Calculated properties

- amorphous HfO2 with 6.7 OH per nm², reaction [C4H9S]* + HfCpCl3 → Cl* + [C4H9S]Hf(C5H5)Cl2 (HfCpCl3 = trichloro(cyclopentadienyl)hafnium) at a full inhibitor layer of butanethiol (bound by BuSH + OH* → C4H9S* + H2O; 3.3 per nm²), 1.19 nm² cell: optB88-vdW//r2SCAN+rVV10 (remark: not checked against measurements; in the adsorbed product the ligand only bridges to the surface; one patch of a glass that a learned potential made) reaction energy from the separated reactants to the adsorbed products -0.66 eV
- bare TiN(100) slab, reaction [C4H9S]* + LaCp3 → C5H5* + [C4H9S]La(C5H5)2 (LaCp3 = tris(cyclopentadienyl)lanthanum) at a full inhibitor layer of butanethiol (bound by BuSH → C4H9S* + ½ H2; 5.6 per nm²), less one molecule per cell,, 1.78 nm² of surface per supercell: optB88-vdW//r2SCAN+rVV10 (remark: not checked against measurements; from a constrained structure, not a true saddle; the reference layer relaxed to a lower form; the top may be a constrained point on the way into the layer) saddle-point energy relative to the isolated reactants 0.91 eV